Calculated properties

When the reaction HfCp(OMe)3 → C8H13HfO3* + H* (by C-H scission; HfCp(OMe)3 = (cyclopentadienyl)trimethoxohafnium) at a full inhibitor layer of aniline (bound by aniline → C6H6N* + ½ H2; 1.9 per nm²), less one molecule per cell, on clean Ru(0001) surface (supercell area of 1.57 nm²) is calculated with r²SCAN+rVV10, the Bader net atomic charge of the reacting Ru at the saddle point is 0.05 e, the Bader net atomic charge of the reacting C at the saddle point is -0.26 e and the Bader net atomic charge of the reacting H at the saddle point is 0.01 e.